Calculations on rhombohedral Nb2WC2 (R3m) with r2SCAN meta-GGA yield a volume of 12 Å³/atom. With r2SCAN meta-GGA, we obtain for orthorhombic Ir3Zn (Cmmm) a volume of 14 Å³/atom. With MACE-MPA-0 (machine-learned potential), we obtain for trigonal PdAuNiSn2 (P3m1) a formation energy of -0.3 eV/atom. With r2SCAN+D3(BJ)-ATM, we obtain for trigonal RbPtO6Br (P312) a static dielectric constant of 8. With HSE06 hybrid DFT, we obtain for rock-salt MgSe (Fm-3m) (+5.4% shear deformation between [110] and [001]) a calculated band gap of 2.4 eV. Measurements on unstrained MgSe (zinc blende, F-43m) find a band gap of 4.05 eV (300 K). Calculations on monoclinic InGa3SbAs3 (Pm) with LAK yield a calculated smallest direct gap of 0.619 eV. Calculations on monoclinic InGa3P2As2 (Cm) with GAM yield a volume of 24 Å³/atom. Calculations on tetragonal Ga4AlP5 (I-4) with mTASK (remark: doubtful) yield a mean electron effective mass of 0.31 m_e. Calculations on tetragonal RhPt2Zn4 (I4/mmm) with r2SCAN meta-GGA yield a phonon-limited resistivity at 300 K of 10 μΩ cm. Calculations on orthorhombic BaAsF (Cmcm) (biaxially strained by +1% in the (001) plane) with SG4 (remark: doubtful) yield a density of states within about 0.2 eV of the Fermi level of 0.160 states/eV per atom. Calculations on tetragonal PbGeP2 (I-42d) with HSE06 hybrid DFT yield a calculated band gap of 0.3 eV. With HSE06 hybrid DFT, we obtain for orthorhombic In3BP2As2 (Amm2) a formation energy of 0.0 eV/atom. Calculations on Nb3MoCN2 (Imm2) with r2SCAN+SOC yield a formation energy of -0.8 eV/atom. With DFT-LDA, we obtain for orthorhombic Na2Pd3O4 (Immm) (+2% axial strain in the [001] direction) a calculated band gap of 0.3 eV. With optPBE-vdW, we obtain for tetragonal Mo2Si (I4/mcm) a volume of 15 Å³/atom. With HSE06 hybrid DFT, we obtain for rhombohedral Li2Ni3Si (R-3m) a calculated band gap of 0.0 eV.